Computed values

Task: estimate the HSE06 on r2SCAN geometries result for an H on metal at an O vacancy holding one H (charge +1) in amorphous indium gallium zinc oxide with an atomic ratio of In:Ga:Zn = 3:1:1 (remark: such values missed their lab check, which had only other elements; a learned potential made the glass; some sites include a lasting rearrangement of the glass).
Answer: ²H NQCC magnitude abs(C_Q), averaged over the 4 sites where it is bonded to 1 In and 1 Zn 0.049 MHz

Q: What does HSE06 on r2SCAN geometries give for an H on metal at interstitial H (charge -1) in amorphous oxide of In and Zn in the atomic ratio 1:1 (remark: such values missed their lab check, which had only other elements; a learned potential made the glass; some sites may ionize in a larger cell; some sites aren't minima in HSE06; some sites include a lasting rearrangement of the glass; most sites probably have a lower form)?
A: The ²H nuclear quadrupole coupling constant C_Q (mean absolute value, 29 sites) is 0.056 MHz, the minimum magnitude of the ²H quadrupolar coupling constant C_Q over 29 sites is 0.030 MHz, the ²H quadrupole coupling e²qQ/h (C_Q), largest magnitude among 29 sites is 0.097 MHz, the ²H NQCC (C_Q) magnitude scatter (1σ, N = 29 sites) is 0.016 MHz, the average of abs(C_Q) for hydrogen-2 over the 4 sites where it is bound to 1 In is 0.049 MHz and the average of abs(C_Q) for hydrogen-2 over the 5 sites where it is bound to 2 In is 0.054 MHz.

Q: What does LAK on r2SCAN geometries give for an H on metal at an O vacancy holding one H (charge -1; with two electrons trapped on metals) in amorphous In-Ga-Zn oxide (In:Ga:Zn = 10:1:1) (remark: such values missed their lab check, which had only other elements; a learned potential made the glass; most sites may ionize in a larger cell; some sites aren't minima in HSE06; some sites include a lasting rearrangement of the glass; most sites are probably less stable than at charge +1)?
A: The ²H nuclear quadrupole coupling constant C_Q (mean absolute value, 23 sites) is 0.057 MHz, the minimum magnitude of the ²H quadrupolar coupling constant C_Q over 23 sites is 0.035 MHz, the ²H quadrupole coupling e²qQ/h (C_Q), largest magnitude among 23 sites is 0.087 MHz, the ²H NQCC (C_Q) magnitude scatter (1σ, N = 23 sites) is 0.014 MHz, the average of abs(C_Q) for hydrogen-2 over the 5 sites where it is bound to 1 In is 0.058 MHz and the average of abs(C_Q) for hydrogen-2 over the 12 sites where it is bound to 2 In is 0.052 MHz.

Task: estimate the HSE06 on r2SCAN geometries result for an H on metal at an O vacancy holding one H (charge -1; with two electrons trapped on metals) in amorphous In-Ga-Zn oxide (In:Ga:Zn = 3:2:1) (remark: such values missed their lab check, which had only other elements; a learned potential made the glass; most sites may ionize in a larger cell; some sites include a lasting rearrangement of the glass; most sites are probably less stable than at charge +1).
Answer: average of abs(C_Q) for hydrogen-2 over the 5 sites where it is bound to 1 In 0.059 MHz, average of abs(C_Q) for hydrogen-2 over the 5 sites where it is bound to 2 In 0.056 MHz and ²H NQCC magnitude abs(C_Q), averaged over the 4 sites where it is bonded to 1 In and 1 Ga 0.073 MHz

Task: estimate the LAK on r2SCAN geometries result for a hydroxyl's H at interstitial H (charge -1; with two electrons trapped on metals) in amorphous indium gallium zinc oxide with an atomic ratio of In:Ga:Zn = 1:1:2 (remark: such values missed their lab check, which had only other elements; a learned potential made the glass; most sites may ionize in a larger cell; some sites aren't minima in HSE06; most sites include a lasting rearrangement of the glass; most sites are probably less stable than at charge +1).
Answer: avg. absolute ²H QCC (C_Q, 12 sites, attached O bonded to 1 In + 2 Zn) 0.238 MHz and magnitude of the ²H quadrupole coupling constant C_Q (e²qQ/h), mean of 4 sites whose O bonds to 3 Zn 0.222 MHz

Q: What does r2SCAN give for an H on metal at an O vacancy holding one H (charge +1) in amorphous indium gallium zinc oxide with an atomic ratio of In:Ga:Zn = 2:1:3 (remark: such values missed their lab check, which had only other elements; a learned potential made the glass; some sites include a lasting rearrangement of the glass)?
A: The ²H NQCC magnitude abs(C_Q), averaged over the 6 sites where it is bonded to 1 In and 1 Zn is 0.050 MHz.

Task: estimate the HSE06 on r2SCAN geometries result for an H on metal at interstitial H (charge -1) in amorphous InGaZnO4 cooled from the melt at 3 K/ps (remark: such values missed their lab check, which had only other elements; a learned potential made the glass; most sites include a lasting rearrangement of the glass; most sites probably have a lower form).
Answer: ²H nuclear quadrupole coupling constant C_Q (mean absolute value, 31 sites) 0.055 MHz, minimum magnitude of the ²H quadrupolar coupling constant C_Q over 31 sites 0.029 MHz, ²H quadrupole coupling e²qQ/h (C_Q), largest magnitude among 31 sites 0.091 MHz, ²H NQCC (C_Q) magnitude scatter (1σ, N = 31 sites) 0.017 MHz, ²H NQCC magnitude abs(C_Q), averaged over the 7 sites where it is bonded to 1 Ga and 1 Zn 0.069 MHz and average of abs(C_Q) for hydrogen-2 over the 3 sites where it is bound to 1 In 0.056 MHz

Task: estimate the r2SCAN result for an H on metal at an O vacancy holding two H (charge 0) in amorphous indium gallium zinc oxide with an atomic ratio of In:Ga:Zn = 1:3:6 (remark: such values missed their lab check, which had only other elements; a learned potential made the glass; some sites include a lasting rearrangement of the glass).
Answer: ²H nuclear quadrupole coupling constant C_Q (mean absolute value, 16 sites) 0.062 MHz, minimum magnitude of the ²H quadrupolar coupling constant C_Q over 16 sites 0.032 MHz, ²H quadrupole coupling e²qQ/h (C_Q), largest magnitude among 16 sites 0.085 MHz, ²H NQCC (C_Q) magnitude scatter (1σ, N = 16 sites) 0.017 MHz, ²H NQCC magnitude abs(C_Q), averaged over the 3 sites where it is bonded to 1 Ga and 1 Zn 0.070 MHz and ²H NQCC magnitude abs(C_Q), averaged over the 3 sites where it is bonded to 1 In and 1 Zn 0.043 MHz

Task: estimate the LAK on r2SCAN geometries result for an H on metal at an O vacancy holding one H (charge -1; with two electrons trapped on metals) in amorphous Ga-Zn oxide (Ga:Zn = 1:2) (remark: such values missed their lab check, which had only other elements; a learned potential made the glass; some sites may ionize in a larger cell; some sites include a lasting rearrangement of the glass; most sites are probably less stable than at charge +1).
Answer: ²H nuclear quadrupole coupling constant C_Q (mean absolute value, 23 sites) 0.069 MHz, minimum magnitude of the ²H quadrupolar coupling constant C_Q over 23 sites 0.029 MHz, ²H quadrupole coupling e²qQ/h (C_Q), largest magnitude among 23 sites 0.092 MHz, ²H NQCC (C_Q) magnitude scatter (1σ, N = 23 sites) 0.015 MHz, average of abs(C_Q) for hydrogen-2 over the 5 sites where it is bound to 1 Ga 0.080 MHz and ²H NQCC magnitude abs(C_Q), averaged over the 5 sites where it is bonded to 1 Ga and 1 Zn 0.080 MHz

Task: estimate the r2SCAN result for a hydroxyl's H at an O vacancy holding two H (charge +2) in amorphous oxide of In and Ga in the atomic ratio 1:2 (remark: such values missed their lab check, which had only other elements; a learned potential made the glass; some sites aren't minima in HSE06; some sites include a lasting rearrangement of the glass).
Answer: ²H nuclear quadrupole coupling constant C_Q (mean absolute value, 8 sites) 0.245 MHz, minimum magnitude of the ²H quadrupolar coupling constant C_Q over 8 sites 0.189 MHz, ²H quadrupole coupling e²qQ/h (C_Q), largest magnitude among 8 sites 0.283 MHz and ²H NQCC (C_Q) magnitude scatter (1σ, N = 8 sites) 0.034 MHz

Task: estimate the r2SCAN result for a hydroxyl's H at an O vacancy holding two H (charge +2) in amorphous indium gallium zinc oxide with an atomic ratio of In:Ga:Zn = 2:3:1 (remark: such values missed their lab check, which had only other elements; a learned potential made the glass; some sites include a lasting rearrangement of the glass).
Answer: ²H nuclear quadrupole coupling constant C_Q (mean absolute value, 8 sites) 0.263 MHz, minimum magnitude of the ²H quadrupolar coupling constant C_Q over 8 sites 0.216 MHz, ²H quadrupole coupling e²qQ/h (C_Q), largest magnitude among 8 sites 0.289 MHz and ²H NQCC (C_Q) magnitude scatter (1σ, N = 8 sites) 0.026 MHz

Q: What does r2SCAN give for an H on metal at interstitial H (charge -1) in amorphous Ga-Zn oxide (Ga:Zn = 5:1) (remark: such values missed their lab check, which had only other elements; a learned potential made the glass; some sites include a lasting rearrangement of the glass; most sites probably have a lower form)?
A: The ²H NQCC magnitude abs(C_Q), averaged over the 13 sites where it is bonded to 1 Ga and 1 Zn is 0.071 MHz.